Calculated properties

We ran harmonic transition-state theory on optB88-vdW//rev-vdW-DF2 on SiI* dissociation to I* and Si* on the Si-terminated (112) surface of tetragonal MoSi₂ (remark: the same calculation in rev-vdW-DF2 missed its lab check on barriers) and found that its log10 of the backward rate constant in s⁻¹ (300 °C, per site at unit coverages) is 6.8.
When the point defect Cr_Ga in Ga1 In1 O4 Zn1 (P2/m) (cation-ordered structure, lowest-energy configuration for each charge state) is calculated with DD-r2SCAN (remark: not checked against measurements), the relaxation volume (charge 0) is 1.1 Å³.
We ran transition-state theory on r2SCAN-D4//PBE0-D3(BJ) on the gas-phase reaction Se(OtBu)2 → Se(OH)(OtBu) + Me2C=CH2 (remark: not checked against measurements) and found that its log10 of the high-pressure rate constant in s⁻¹ (200 °C) is -6.0, its log10 of the high-pressure rate constant in s⁻¹ (300 °C) is -2.5 and its log10 of the high-pressure rate constant in s⁻¹ (400 °C) is 0.1.
We ran HSE06 on C on O's site next to Mg on Si's site in alpha-quartz SiO2 (P3221) (charge 0, spin 1, about C1 symmetry, nucleus: Mg with 4 O at 1.84 to 2.21 Å, part of the defect, 2.84 Å from the atom with the most spin) (remark: the ground state is unsure; the isotropic part lacks core polarization) and found that its principal ²⁵Mg hyperfine value (smallest in size) is -1.10 MHz, its principal ²⁵Mg hyperfine value (middle in size) is -1.25 MHz and its principal ²⁵Mg hyperfine value (largest in size) is -1.81 MHz.
When the reaction MoO2(acac)2 → C10H13MoO6* + H* (by C-H scission; MoO2(acac)2 = bis(acetylacetonato)dioxomolybdenum) at a full inhibitor layer of (dimethylamino)trimethylsilane (bound by SiMe3(NMe2) → SiC5H14N* + ½ H2; 2.0 per nm²), less one molecule per cell, on bare Mo(110) (1.54 nm² cell, gas at 10 Pa) is calculated with transition-state theory on r2SCAN+rVV10 (remark: not checked against measurements; with estimated vibrations), the Arrhenius activation energy of the reaction from the adsorbed state (250 °C) is 0.18 eV, the log10 of the prefactor of the reaction from the adsorbed state in s⁻¹ (250 °C) is 13.1, the log10 of the rate constant of the reaction from the adsorbed state in s⁻¹ (250 °C) is 11.3, the log10 of the reverse rate constant in s⁻¹ (250 °C) is 6.4 and the log10 of the reaction probability per collision (250 °C) is 0.0.
We ran LC-ωPBE-D3(BJ)/SMD//B3LYP-D4 with no outer waters and a literature proton hydration energy on the aqueous half-reaction [Fe(NH3)4(H2O)2]³⁺ + e⁻ ⇌ [Fe(NH3)4(H2O)2]²⁺ (remark: the same calculation in ωB97M-V/SMD missed its lab check; the method's mean absolute error on like measurements is 0.44 V; a species may have a lower form) and found that its standard reduction potential vs SHE is 1.35 V.
We ran r2SCAN on 1/6[112̄](111) slip in S1 Zn1 (F4̄3m) (slip between the narrowly spaced planes (glide set), biaxial in-plane strain of −2%) (remark: not checked against measurements) and found that its unstable stacking fault energy (relaxed only along the normal) is 848 mJ/m², its fraction of the slip at the energy's maximum (relaxed only along the normal) is 0.5, its greatest restoring stress (relaxed only along the normal) is 13.17 GPa and its fault energy after the whole slip (relaxed only along the normal) is 7.0 mJ/m².
We ran PBEsol on HSE06 geometries on interstitial Mn in diamond cubic Si (Fd-3m) (charge +2, spin 5/2, about Td symmetry, nucleus: Si with 4 Si at 2.35 to 2.43 Å and 1 Mn at 2.48 Å, 2.48 Å from the atom with the most spin, mean of 4 alike) (remark: the isotropic part lacks core polarization) and found that its isotropic ²⁹Si hyperfine coupling a is 2.99 MHz and its axial ²⁹Si hyperfine coupling b (A∥ = a + 2b) is 1.20 MHz.
When the P_S–Hᵢ center in 2H-MoS₂ (P6₃/mmc) (2H stacking, experimental cell dimensions, defect charge 0, trigonal C3v configuration) is calculated with PBEsol, the bond length H-P (at the defect) is 1.426 Å.
When an O atom (neighbours Ga at 1.94 Å (which has 5 O), Zn at 2.00 Å (5 O), In at 2.10 Å (5 O)) in amorphous In-Ga-Zn oxide (In:Ga:Zn = 2:1:1) (defect-free, quenched sample 1) is calculated with r2SCAN (remark: not checked against measurements; a learned potential made the glass), the initial-state O 1s binding-energy shift (relative to its element's mean in the defect-free film) is 0.24 eV.
When the point defect C_O in monoclinic HfO₂ (O sublattice position coordinated by 4 Hf atoms, mean separation 2.20 Å, total spin magnetization 1 μB (charge state +1), 0 μB (charge state 0), metastable state of the +1 defect) is calculated with HSE06 (remark: one charge is never the lowest (negative U)), the transition level above valence band (+1/0) is 2.84 eV and the transition level below conduction band (+1/0) is 2.88 eV.
We ran HSE06 on HfO₂:Sn (Pca2₁, Sn on 3.12% of cation sites) (zero stress, one Hf₃₁SnO₆₄ special quasirandom structure (SQS)) (remark: not checked against measurements) and found that its lattice constant a is 5.250 Å, its lattice constant b is 5.032 Å and its lattice constant c is 5.063 Å.
When the NH₃ adlayer on the Al-terminated RuAl(100) surface (A = 1.07 nm²) is calculated with rev-vdW-DF2, the work function (0.9 per nm²) is 2.62 eV, the mean Bader charge per adsorbate (0.9 per nm²) is -0.08 e, the work function (3.7 per nm²) is 2.39 eV and the mean Bader charge per adsorbate (3.7 per nm²) is -0.21 e.
When the gas-phase dissociation TeBr3⁺ → TeBr2 + Br⁺ is calculated with ωB97M-V//ωB97X-D3(BJ) (remark: not checked against measurements), the dissociation energy at 0 K is 5.10 eV.
We ran a collision-limit estimate on PBE0-D3(BJ) on the gas-phase reaction AlFCl2 → AlFCl + Cl (remark: not checked against measurements) and found that its log10 of an upper bound on the high-pressure rate constant in s⁻¹ (200 °C) is -34.8, its log10 of an upper bound on the high-pressure rate constant in s⁻¹ (300 °C) is -25.8 and its log10 of an upper bound on the high-pressure rate constant in s⁻¹ (400 °C) is -19.5.
We ran ωB97M-V/SMD//B3LYP-D4 with 12 explicit outer waters on the reaction [Ru(NO₃)(H₂O)₅]⁺(aq) ⇌ [Ru(NO₃)(OH)(H₂O)₄](aq) + H⁺(aq) (ligand, in any protonation state: nitrate) (remark: this method missed its lab check; the method's mean absolute error on like measurements is 1.6 log units) and found that its pKa at 25 °C is 9.9 and its standard Gibbs energy of reaction at 25 °C is 56.5 kJ/mol.
We ran transition-state theory on ωB97M-V//r2SCAN+rVV10 on the etch step (*N)2(*NH)Si(NH2) + HF(g) + NH3(g) → (*N)(*NH)SiF(NH2) + *NH + NH3(g) (HF breaking the Si-N back bond (to *N), with NH3 as the proton's relay) on β-Si3N4(0001) with 6.0 NH2 and 6.0 NH per nm² (1.50 nm² cell) (remark: r2SCAN+rVV10 missed its lab check on barriers) and found that its log10 of the rate constant of crossing the barrier in s⁻¹ (from the adsorbed state, 25 °C) is -16.9, its log10 of the rate constant of crossing the barrier in s⁻¹ (from the adsorbed state, 250 °C) is -4.4 and its log10 of the rate constant of crossing the barrier in s⁻¹ (from the adsorbed state, 600 °C) is 2.2.
When the Al–vacancy pair moving on the Au sublattice in Au (Fm3̄m) (path: the lowest for long-range travel) is calculated with PBEsol (remark: a rival form or path lies close; this method missed its lab check), the lowest principal value of the saddle's elastic dipole less the ground state's orientation average (positive if it expands the crystal) is 1.1 eV, the middle principal value of the saddle's elastic dipole less the ground state's orientation average (positive if it expands the crystal) is 3.1 eV and the highest principal value of the saddle's elastic dipole less the ground state's orientation average (positive if it expands the crystal) is 5.4 eV.
When the oxidative attack of CH3C(O)OOH on the Si–H bond of the SiGe model cluster Si(GeH₃)₂(SiH₃)-H in aqueous solution (one-step oxidation pathway at c_etchant = 1 M, model with 3 additional explicit H₂O) is calculated with ωB97M-V/SMD//B3LYP-D4 (remark: this method missed its lab check; probably too high, as this functional overestimates saddles with a long O-O bond), the electronic energy of the transition state relative to the separated reactants (Si-O forms, H-O forms, Si-H breaks, O-O breaks and H transfer) is 91.5 kJ/mol.
We ran r2SCAN on an In atom (bonded to 5 O; 3.31 Å from the defect) at an O vacancy (charge +2; the missing O was bonded to 3 In and 1 Ga; nearest metals Ga at 2.1 Å, In at 2.4 Å, In at 2.6 Å, Ga at 3.2 Å and In at 3.3 Å) in a-In-Ga-O (cation ratio In:Ga = 2:1) (remark: not checked against measurements; a learned potential made the glass; without the cell's charged background, about 0.2 eV higher per unit of positive charge; with the core hole its sign may differ) and found that its initial-state In 1s binding-energy shift (relative to its element's mean in the defect-free film) is 0.52 eV and its initial-state In 1s binding-energy shift (relative to the same atom without the defect) is 0.18 eV.
We ran ωB97M-V/SMD//B3LYP-D4 on the first intermediate in the aqueous cleavage of the Si-Si bond of SiH2(OH)-Si(GeH3)3 (a cluster model of SiGe) by F⁻ (3 further explicit waters, etchant at 1 mol/L, associative path; at this point: adduct) and found that its Si-Si Wiberg bond order (bond to the leaving group) is 0.90, its intrinsic atomic orbital charge on the central Si is 0.96 e, its intrinsic atomic orbital charge on the leaving Si is -0.10 e and its Si-F Wiberg bond order (new bond) is 0.35.
We ran PBEsol on the Si vacancy on Ni/Si-terminated δ-Ni2Si(101) (most stable termination, unreconstructed) (remark: not checked against measurements) and found that its effective formation energy (against the bulk, stoichiometric crystal at 300 °C) is 0.87 eV.
When O at the asymmetric 35.4° grain boundary (1 -4 1)/(-11 -4 5) (Σ27) in L12 Al3Sc (putative ground state, 1.88 solutes/nm²) is calculated with PBEsol + Landauer transport (remark: the same calculation in r2SCAN missed its lab check on pure metals' clean boundaries), the specific resistance added to the clean boundary's is 0.32 fΩ m², the specific resistance is 2.07 fΩ m², the mean electron reflection probability (incident from the (1 -4 1) grain) is 54.7 %, the mean electron reflection probability (incident from the (-11 -4 5) grain) is 53.8 % and the Landauer conductance per area is 0.2623 ×10¹⁵ S/m².
We ran HSE06 ΔSCF on r2SCAN+rVV10 geometries on a C atom (bonded to 2 C and O) of intact adsorbed acetylacetone (enol) on surface-hydroxylated m-ZrO₂(1̄11) (4.5 OH_br/nm²) (adsorbate coverage of 0.75 per nm²) (remark: not checked against measurements; at best metastable, as a reacted form is lower; a bond of the surface opens) and found that its core-level C 1s binding-energy shift (relative to C bonded to O and 2 C in gaseous Hacac, 1.31, 1.38 and 1.49 Å from its heavy neighbours) is -1.33 eV.
We ran r2SCAN on r2SCAN+rVV10 geometries on intact adsorbed CH3 on bare CoSi₂(111) slab whose topmost trilayer is Si–Co–Si (adsorbate coverage of 0.91 per nm²) and found that its work function with the adsorbate is 5.02 eV.
When the reaction PH3(g) → PH2* + H* (dissociative adsorption) at the two atoms of one dimer (bare Si and bare Si) on clean Si(001)-2×1, with one C atom just under the site (2.36 nm² cell) is calculated with r2SCAN+rVV10, the zero-point correction to the transition-state energy (relative to the separated reactants) is 0.00 eV and the zero-point correction to the reaction energy (from the separated reactants to the product) is 0.06 eV.
When polar orthorhombic (Pca21) HfO2 with Ti on 12.5% of the cation sites ((001) film at +2% biaxial strain, one quasi-random Hf28Ti4O64 cell, single domain, axis 1 the long one and 3 along the polarization as counted from fluorite) is calculated with r2SCAN+rVV10 (remark: not checked against measurements), the piezoelectric constant d33,f of a clamped film (along its normal) is -9.00 pm/V.
We ran HSE06 on r2SCAN geometries on an O atom (bonded to 2 In and 1 Zn at 1.96 to 2.08 Å) in a-InGaZnO (In:Ga:Zn = 2:1:2) (no defects, quench #4) (remark: such values missed their lab check; a learned potential made the glass) and found that its quadrupole coupling C_Q of ¹⁷O is 6.15 MHz.
We ran r2SCAN+rVV10 on a substrate-free Hf₀.₅Zr₀.₅O₂ film with a thickness of 2 cation layers, cut parallel to the (111) plane of the polar Pca21 crystal (bare faces, alternately stacked Hf and Zr planes, polar direction parallel to c) (remark: not checked against measurements) and found that its energy of the crystal that it was cut from relative to the bulk monoclinic (P21/c) phase is 38.7 meV per cation and its vacuum level at the polarization's positive face minus that at its negative face is -0.76 eV.
We ran PBEsol on random vacancies on the Ni sublattice of Al1 Ni1 (Pm3̄m) (defect-to-lattice-site ratio 2.8:100, corresponding to 6% of the nickel positions) and found that its density of states at the Fermi level is 0.39 states/(eV atom).
When Si-Si bond breaking by HF in the presence of H₃O⁺ in water for silicon modeled as a SiH₂(SiH₃)-SiH₃ cluster (direct reaction with 1 M pre-associated etchant without forming an adduct, 3 extra explicit solvent waters) is calculated with ωB97M-V/SMD//B3LYP-D4 (remark: this method missed its lab check), the Gibbs energy barrier at 25 °C (largest rise from the reactants or any minimum reached first) is 137.2 kJ/mol and the log10 of the Eyring rate per bond in s⁻¹ (25 °C, 1 mol/L of preassociated etchant) is -11.2.
We ran HSE06 on Ru on Al's site in alpha-Al2O3 (R-3c) (net spin 2 μB at charge +1 and 1 μB at charge 0) and found that its transition level above valence band (+1/0) is 2.71 eV and its transition level below conduction band (+1/0) is 5.40 eV.